First-principles data

[DFT (r2SCAN)] IrLaH₆ (No. 166), +2.4% biaxial strain parallel to (112̄0), zero out-of-plane strain (remark: without LO-TO splitting): highest phonon wavenumber at q = 0 (without LO–TO splitting) = 2135 cm-1
[PET-OMAD-S (machine-learned potential)] Ta2GaB (R3m), on the lattice of Ta2GaC (remark: without LO-TO splitting): highest phonon wavenumber at q = 0 (without LO–TO splitting) = 737 cm-1
[DFT-PBEsol] GaNiFeMn (No. 216) (remark: without LO-TO splitting): highest phonon wavenumber at q = 0 (without LO–TO splitting) = 262 cm-1
[DFT-PBEsol] In2Te (Cmcm), +1% biaxial strain in the (100) plane (remark: without LO-TO splitting): highest phonon wavenumber at q = 0 (without LO–TO splitting) = 112 cm-1
[PET-OMat-S (machine-learned potential)] MgBe₃SeTe₃ (No. 160), -2.4% axial strain along [0001] at fixed cross-section (remark: without LO-TO splitting): highest phonon wavenumber at q = 0 (without LO–TO splitting) = 547 cm-1
[MACE-MPA-0 (machine-learned potential)] Zn₂Au₂Pd (No. 166), -1.5% biaxial strain parallel to (0001), zero out-of-plane strain (remark: without LO-TO splitting): highest phonon wavenumber at q = 0 (without LO–TO splitting) = 173 cm-1
[DFT (r2SCAN)] B2 MnNi (No. 221) (remark: without LO-TO splitting): highest phonon wavenumber at q = 0 (without LO–TO splitting) = 263 cm-1
[HISS] CaZnSi (P63/mmc) (remark: without LO-TO splitting): highest phonon wavenumber at q = 0 (without LO–TO splitting) = 332 cm-1
[SevenNet-l3i5 (machine-learned potential)] LiSi₂P₃ (No. 44), shear strain of +1.5% between the [001] and [100] directions (remark: without LO-TO splitting): highest phonon wavenumber at q = 0 (without LO–TO splitting) = 489 cm-1
[optPBE-vdW] Hf₂S (dihafnium sulfide) (No. 194) (remark: without LO-TO splitting): highest phonon wavenumber at q = 0 (without LO–TO splitting) = 306 cm-1
[DFT (r2SCAN)] In2GeSTe2 (P3m1) (remark: without LO-TO splitting): highest phonon wavenumber at q = 0 (without LO–TO splitting) = 200 cm-1
[DFT-PBEsol] KGeO6I (P312) (remark: without LO-TO splitting): highest phonon wavenumber at q = 0 (without LO–TO splitting) = 688 cm-1
[hybrid DFT (HSE06)] Pb₂CdSe₃ (No. 164), with the lattice vectors of MgPb₂Se₃ (remark: without LO-TO splitting): highest phonon wavenumber at q = 0 (without LO–TO splitting) = 163 cm-1
[DFT-PBEsol] MnSr₂O₂Cl₂ (No. 139), +1.6% axial strain along [001] at fixed cross-section (remark: without LO-TO splitting): highest phonon wavenumber at q = 0 (without LO–TO splitting) = 509 cm-1
[hybrid DFT (HSE06)] Pb₂Cs₂I₂Cl₃Br (No. 38), shear strain of +3.6% between the [100] and [001] directions (remark: without LO-TO splitting): highest phonon wavenumber at q = 0 (without LO–TO splitting) = 213 cm-1
[DFT (r2SCAN)] HfHgF₆ (No. 225) (remark: without LO-TO splitting): highest phonon wavenumber at q = 0 (without LO–TO splitting) = 663 cm-1